{"compound": "BH2Cl* → BH2* + Cl* on Rh(211)", "method": "RPBE//rev-vdW-DF2", "remark": "not checked against measurements", "surface reaction energy ΔE, each adsorbate in its own cell [eV]": -0.79}
{"compound": "reaction Ru(hfac)2(CO)2* + H* → Ru(hfac)(CO)2* + Hhfac* on Ru(0001)", "system": "Hhfac: hexafluoroacetylacetone (enol), hfac: hexafluoroacetylacetonate", "method": "optB88-vdW//rev-vdW-DF2", "remark": "this method puts whole depositions too far uphill", "surface reaction energy ΔE, each adsorbate in its own cell [eV]": -0.97}
{"compound": "Si(100)-(2×1), with one F on each dimer atom", "system": "etch step (*Si)SiF3 → *SiF + SiF2(g) (SiF2 leaving; once the site has reacted with 2 F2; Ge in place of one of the site's Si neighbours), 1.18 nm² cell", "method": "ωB97M-V//r²SCAN+rVV10", "remark": "not checked against measurements", "energy of reaction to the adsorbed products, desorption energy not included [eV]": 2.02}
{"compound": "the reaction Mo(CH2CHCHCH2)2(CH2CHCCH2)* → Mo(CH2CHCHCH2)2* + CH2CHCCH2* on Mo(110)", "method": "RPBE//rev-vdW-DF2", "remark": "this method puts whole depositions too far uphill", "surface reaction energy ΔE, each adsorbate in its own cell [eV]": -1.05}
{"compound": "Cu2O(100) with 5.6 bridging OH/nm² (model of native copper oxide)", "system": "reaction O-H* + Mo(NtBu)2(NMe2)2 → O-Mo(NtBu)(NHtBu)(NMe2)2* (Mo(NtBu)2(NMe2)2 = bis(tert-butylimido)bis(dimethylamido)molybdenum), 1.43 nm² supercell", "method": "optB88-vdW//r²SCAN+rVV10", "remark": "not checked against measurements", "reaction energy from the separated reactants to the adsorbed products [eV]": -1.62}
{"compound": "the reaction Al(CH3)Cl* → Al(CH3)* + Cl* on Al-terminated θ-CuAl2(001)", "method": "rev-vdW-DF2", "remark": "this method puts whole depositions too far uphill", "surface reaction energy ΔE, each adsorbate in its own cell [eV]": 0.26}
{"compound": "elementary step Ti(NH2)(HI)* → Ti(NH2)* + HI* on TiN(100) with mixed N/Ti termination", "method": "RPBE//rev-vdW-DF2", "remark": "this method puts whole depositions too far uphill", "surface reaction energy ΔE, each adsorbate in its own cell [eV]": 0.67}
{"compound": "amorphous SiO2 with 4.1 OH per nm², carrying the product of O-H* + MoCl5 → O-MoCl4* + HCl", "system": "reaction MoCl4* + H2 → MoHCl3* + HCl, 1.45 nm² supercell", "method": "optB88-vdW//r²SCAN+rVV10", "remark": "not checked against measurements; one patch of a glass that a learned potential made; the precursor's own reaction is doubtful; the slab has a lower form", "reaction energy from the separated reactants to the separated products [eV]": 1.16}
{"compound": "amorphous Al2O3 surface bearing 7.2 OH groups per nm²", "system": "reaction [C3H4F3S]* + MoO2Cl2 → Cl* + [C3H4F3S]MoO2Cl at a full inhibitor layer of CF3C2H4SH (bound by CF3C2H4SH + OH* → C3H4SF3* + H2O; 2.7 per nm²), less one molecule per cell,, 1.11 nm² supercell", "method": "rev-vdW-DF2//r²SCAN+rVV10", "remark": "not checked against measurements; one patch of a glass that a learned potential made; other bonds change too; the slab has a lower form", "reaction energy from the separated reactants to the separated products [eV]": -0.11}
{"compound": "B- and P-doped silica glass with B:P:Si = 3:2:14 (simulated as Si28B6P4O75)", "system": "reaction P=O + H2O → P(OH)-OH of one molecule with one P=O bond, at one 1.46 Å bond chosen for a low-energy saddle point, where the P under attack has 4 O neighbours and the O of the double bond has 1 P", "method": "r²SCAN on r²SCAN+rVV10 geometries", "remark": "the same calculation in r2SCAN+rVV10 missed its lab check on reaction energies; the glass is a bond-switching model; other bonds change too", "energy change on reaction, starting from the free gas and the gas-free glass (negative when favoured) [eV]": 0.13}
{"compound": "glassy MgSiO3", "system": "reaction Mg-O + H2O → Mg-OH + H-O of one molecule with one Mg-O bond, at one 3.04 Å bond picked as typical, with the attacked Mg bonded to 5 O, and the leaving O to 2 Si at angles of 77° and 149° to the bond", "method": "r²SCAN on r²SCAN+rVV10 geometries", "remark": "the same calculation in r2SCAN+rVV10 missed its lab check on reaction energies; a learned potential made the glass; other bonds change too; the search is unsure in glasses with a metal; the attacked bond doesn't fully break; counted from a lower form of the glass", "energy change on reaction, starting from the free gas and the gas-free glass (negative when favoured) [eV]": 0.95}
{"compound": "the reaction cyclo[C(CH3)(SiCl2)CHCHCHCH]* → cyclo[C(CH3)(SiCl)CHCHCHCH]* + Cl* on Si-terminated PtSi(011) (axes b < a < c)", "method": "optB88-vdW//rev-vdW-DF2", "remark": "not checked against measurements; the surface itself rearranges", "surface reaction energy ΔE, each adsorbate in its own cell [eV]": -0.05}